Simulation summary

Formula, Space group, System, Functional, Remark, Result
Li₄NiHg₂Sn, R3m, [0001] axis strained uniaxially by -0.8%, PET-OMat-S (machine-learned potential), -, volume 16.7 Å³ per atom
ZrPd₂NiGe₄, Pm, -, RPBE, -, density of states within about 0.2 eV of the Fermi level 0.476 states/eV per atom
LiLaTi₂O₆, I4̄2m, -, BLYP, -, formation energy -3.20 eV per atom
Ti₂N₂O, Cmc2₁, -, MACE-MPA-0 (machine-learned potential), without LO-TO splitting, highest zone-center phonon 743 cm⁻¹
Ta2AsP, P-6m2, P-6m2 order with 62% unlike pairs, PET-OMAD-S (machine-learned potential), -, volume 16.3 Å³ per atom
ordered InAs₀.₄Sb₀.₆, R3m, -, PET-OMat-S (machine-learned potential), -, lowest optical phonon at the zone centre (negative if imaginary) 21.18 cm⁻¹
HfWNb₂Si₄, Pmmm, at a pressure of 20 GPa, revPBE, -, density of states within about 0.2 eV of the Fermi level 0.470 states/eV per atom
IrCuAl₂, P4/mmm, biaxially strained by -2% in the (100) plane, GGA-PBE, -, lowest optical phonon at the zone centre (negative if imaginary) 118.5 cm⁻¹
Sn3Si5, P-43m, -, GGA-PBE, -, shear modulus (Hill average) 41.62 GPa; Young's modulus (Hill average) 102.3 GPa; elastic constant C11 103.8 GPa; elastic constant C12 42.38 GPa; elastic constant C44 51.02 GPa
2H-ScCuO₂, P6₃/mmc, biaxially strained by -2.4% in the (101̄0) plane, rigid-ion Morse (force field), -, lowest optical phonon at the zone centre (negative if imaginary) -43.05 cm⁻¹
VSnSe₄, -, two-dimensional structure, GGA-PBEsol, -, lattice constant a 3.476 Å; lattice constant b 6.578 Å; mean distance to the nearest neighbour 2.522 Å; height between the outermost atoms 3.120 Å
PtNiGeSi, Pmn2₁, biaxially strained by +2.25% in the (100) plane, GGA-PBEsol, -, "density of states at the Fermi level 0.304 states/eV per atom; energy relative to the unstrained cell 8.840 meV/atom; mean in-plane stress, positive in tension 3.820 GPa"
GeS₂, P6₂22, -, r²SCAN, -, calculated smallest direct gap 1.280 eV
Pb₂MnN₂, I4/mmm, -, DFT-LDA, doubtful, spin polarisation near the Fermi level 83.47 %
K2TiMoO6, P4/mmm, at 20 GPa, GGA-PBEsol, -, density of states within about 0.2 eV of the Fermi level 0.086 states/eV per atom
ZnSnN₂, R3m, -, RPBE, -, formation energy 0.26 eV per atom